Crystal	Space group	Theory	Remark	Result
SbOBr	C2/m	r²SCAN+rVV10	-	minimum Sb–O interatomic distance 2.02 Å; minimum Sb–Br interatomic distance 2.92 Å
manganese tin oxide Mn5SnO8	I-4m2	r²SCAN+U	-	Fermi-level DOS including spin-orbit effects 0.29 per eV per atom
rubidium tin bismuth arsenide Rb2Sn2BiAs	P3m1	r²SCAN+rVV10	-	electron effective mass for density of states calculations 0.45 m₀; Nc at 300 K 7.6e+18 cm^-3; energy separation to the next conduction band 0.91 eV; hole effective mass 0.42 m₀; density of states effective mass of holes 1.4 m₀; valence-band effective DOS at 300 K 4.1e+19 cm^-3
MgScO(BO3)	Pmc2_1	r²SCAN	-	average atomic basin volume of magnesium from Bader analysis 4.7 Å3; average atomic basin volume of scandium from Bader analysis 8.4 Å3; average atomic basin volume of boron from Bader analysis 1.6 Å3; average atomic basin volume of oxygen from Bader analysis 14.2 Å3
BaCaRh4	F-43m	r²SCAN	-	on-site magnetic moment m_Rh 0.28 Bohr magnetons
sodium dysprosium protactinium sulfide Na3Dy3PaS8	R-3m	HSE06	4f levels left out	calculated VBM–CBM gap 1.72 eV
intermetallic SrCa	Pmma	r²SCAN	-	calculated VBM–CBM gap 0.00 eV
C18H28MnN6O2S2	P-1	r²SCAN+rVV10	-	depth of the other spin channel's band edge below the valence band maximum 1.19 eV; CBM offset between the two spin channels 0.25 eV
gallium bismuth arsenide Ga2BiAs	I-42d	r²SCAN+rVV10	-	stiffness matrix element C11 89.9 GPa; stiffness matrix element C12 40.4 GPa; stiffness matrix element C13 41.8 GPa; stiffness matrix element C33 88.0 GPa; stiffness matrix element C44 45.3 GPa; stiffness matrix element C66 43.7 GPa
RbPtO2	Cmcm	r²SCAN	-	electron band mass 16.00 m₀
lithium lead uranium chloride Li2PbUCl8	P-1	r²SCAN+U shifted to the HSE06 gap	-	589 nm refractive index along an indicatrix axis inclined at 35° to b 1.73; refractive index at 589 nm in a direction 42° from the a axis 1.81; refractive index at 589 nm at 28° to the c axis 1.81
cesium strontium chromium fluoride CsSr2Cr2F11	I4/mmm	r²SCAN+U	-	B0 48 GPa
intermetallic LaFeGa	C2/m	r²SCAN	-	(ρλ)_max (worst transport axis) 31.3 ×10⁻¹⁶ Ω m²; transport spin polarization 16 %
intermetallic Ta6Ru5Rh	C2/m	r²SCAN	-	Fermi-level DOS including spin-orbit effects 0.50 per eV per atom; SOC-corrected cohesive energy 7.17 eV/atom
intermetallic Ti2TaCu	P4/mmm	r²SCAN	-	atomic volume 16.0 Å³/atom
Li4MnI6F	F-43m	HSE06	-	calculated energy gap for one spin direction 3.82 eV